DFT results

When monoclinic AuZrAsO5 in C2/c is calculated with SevenNet-0 (machine-learned potential), the lowest zone-center optical phonon frequency (negative if imaginary) is -155.5 cm^-1.
We ran r2SCAN+rVV10 on rhombohedral Ba2AgAs in R-3m and found that its calculated direct gap Eg,dir is 0.903 eV.
When KAuSe2 in P4/mbm is calculated with SCAN, the calculated band gap is 1.16 eV.
We ran MACE-MPA-0 (machine-learned potential) on LaZnGe in P6/mmm and found that its lowest zone-center optical phonon frequency (negative if imaginary) is 56.20 cm^-1.